First-principles data

| formula | space group | case | functional | remark | result |
|---|---|---|---|---|---|
| 4H-silicon carbide | - | B–F defect pair (B_Si–F_C), 4H polytype, charge +1, spin 1/2, on the hexagonal site of Si and the quasi-cubic site of C, about C1 symmetry, nucleus: Si with 4 C at 1.88 to 1.89 Å, 2.89 Å from the atom with the most spin | DD-PBE0 on HSE06 geometries | this charge is never the stable one | net spin on the atom (in its Voronoi cell) 0.023 electrons |
| rutile titanium dioxide | P42/mnm | vanadium replacing Ti, charge -1, spin 1, about D2h symmetry, nucleus: Ti with 6 O at 1.92 to 2.02 Å, 3.54 Å from the atom with the most spin, mean of 4 alike | r2SCAN on HSE06 geometries | - | net spin on the atom (in its Voronoi cell) 0.024 electrons |
| monoclinic gallium oxide | - | Li–H defect pair (Li_Ga–H_i), charge +1, spin 1, on the Ga site with 4 O at a mean 1.84 Å, about Cs symmetry, nucleus: Ga with 4 O at 1.82 to 1.89 Å, 1.89 Å from the atom with the most spin, mean of 2 alike | PBEsol on HSE06 geometries | - | net spin on the atom (in its Voronoi cell) -0.004 electrons |
| A-lanthanum oxide | - | N–Zr defect pair (N_O–Zr_La), charge +3, spin 1/2, on the O site with 4 La at a mean 2.39 Å, about C1 symmetry, nucleus: La with 6 O at 2.33 to 2.74 Å and 1 N at 2.57 Å, 2.57 Å from the atom with the most spin | DD-PBE0 on HSE06 geometries | - | net spin on the atom (in its Voronoi cell) -0.003 electrons |
| rutile tin dioxide | P42/mnm | Al–Ga defect pair (Al_Sn–Ga_Sn), charge -1, spin 1/2, about Cs symmetry, nucleus: Sn with 6 O at 2.05 to 2.09 Å, 4.79 Å from the atom with the most spin, mean of 2 alike | PBEsol on HSE06 geometries | - | net spin on the atom (in its Voronoi cell) 0.000 electrons |
| HfZrO4 | Pc | Ti on Hf's site next to Y on Hf's site, polar orthorhombic phase, Hf and Zr in alternate (001) planes, charge 0, spin 1/2, about C1 symmetry, nucleus: Ti with 7 O at 1.87 to 2.35 Å, part of the defect, 2.14 Å from the atom with the most spin | hybrid DFT (HSE06) | a lower, rearranged state exists | net spin on the atom (in its Voronoi cell) -0.039 electrons; net s spin on the atom (in its PAW sphere) -0.002 electrons; net p spin on the atom (in its PAW sphere) -0.003 electrons; net d spin on the atom (in its PAW sphere) -0.037 electrons |
| tetragonal SrTiO3 | I4/mcm | Co on Ti's site, charge -1, spin 2, about C1 symmetry, nucleus: Ti with 6 O at 1.87 to 2.06 Å, 3.88 Å from the atom with the most spin | r2SCAN on HSE06 geometries | the ground state is unsure; some of the distortion may be the host's own | net spin on the atom (in its Voronoi cell) 0.015 electrons |
| corundum (alumina) | - | N–Y defect pair (N_O–Y_Al), charge 0, spin 1/2, about C1 symmetry, nucleus: Al with 5 O at 1.83 to 1.99 Å and 1 N at 1.92 Å, 1.92 Å from the atom with the most spin | DD-PBE0 on HSE06 geometries | - | net spin on the atom (in its Voronoi cell) 0.001 electrons |
| C-type yttrium oxide | - | Hf–N defect pair (Hf_Y–N_O), charge -1, spin 1/2, on the Y site with 6 O at a mean 2.28 Å, about C1 symmetry, nucleus: Y with 6 O at 2.24 to 2.36 Å, 3.8 Å from the atom with the most spin | DD-PBE0 on HSE06 geometries | - | net spin on the atom (in its Voronoi cell) 0.145 electrons |
| silicon | - | S–Se defect pair (S_Si–Se_Si), charge +1, spin 1/2, about C3v symmetry, nucleus: Si with 4 Si at 2.35 to 2.37 Å, 5.9 Å from the atom with the most spin, mean of 6 alike | r2SCAN on HSE06 geometries | probably depends on the cell's size; sensitive to the k-mesh | net spin on the atom (in its Voronoi cell) 0.007 electrons |
| IGZO | P2/m | Li–F defect pair (Li_Zn–F_i), Ga and Zn ordered in rows, charge +1, spin 3/2, about C1 symmetry, nucleus: F with 1 Li at 1.87 Å, 1 Ga at 1.92 Å and 1 Zn at 1.99 Å, part of the defect, 2.32 Å from the atom with the most spin | hybrid DFT (HSE06) | - | net spin on the atom (in its Voronoi cell) 0.046 electrons; net s spin on the atom (in its PAW sphere) 0.001 electrons; net p spin on the atom (in its PAW sphere) 0.045 electrons |
| gallium arsenide | - | C–vacancy defect pair (C_As–V_As), charge -1, spin 1/2, about C1 symmetry, nucleus: C with 4 Ga at 1.98 to 2.07 Å, part of the defect, 4.67 Å from the atom with the most spin | r2SCAN on HSE06 geometries | this charge is never the stable one | net spin on the atom (in its Voronoi cell) 0.002 electrons |